Simulation summary

Formula, Symmetry, Theory, Result
Mg14CoMnO16, "Pmmm, #47", r2SCAN+U, "m_h* (∥ a) 1.1 m0; m*_h,∥c 4.2 m0"
LiGeN, "P63mc, #186", r2SCAN+rVV10, "in-plane (ab) hole effective mass 2.7 m0; m*_h,∥c 0.40 m0"
C6H2NF5, Cc, r2SCAN+rVV10, hole effective mass along a direction 3° from [101] 3.0 m0; m_h* (∥ b) 13 m0; hole effective mass along a direction 16° from [10−1] 35 m0
Li3NpV2Se6, "P-1, #2", r²SCAN, hole effective mass along a direction 8° from [011] 2.0 m0; hole effective mass along a direction 4° from [01−1] 2.3 m0; hole eff. mass (8° from bc-plane normal) 6.9 m0
C10H10Cl2O3, P21, r2SCAN+rVV10, m_h* (∥ b) 2.7 m0; hole mass 2° off the a-axis 4.6 m0; valence-band hole effective mass at an angle of 2° to the reciprocal axis c* 38 m0
KPF6, R-3, r²SCAN, "in-plane (ab) hole effective mass 7.6 m0; m*_h,∥c 13 m0"
trifluorophenylboronic acid, "P-1, #2", r2SCAN+rVV10, hole eff. mass (4° from bc-plane normal) 0.99 m0; hole effective mass m_h* at 3° from [010] 3.6 m0
Cu2CdI2Br2, "P2, #3", r2SCAN+rVV10, hole effective mass along a direction 12° from [101] 1.3 m0; m_h* (∥ b) 1.8 m0; hole effective mass along a direction 11° from [10−1] 3.3 m0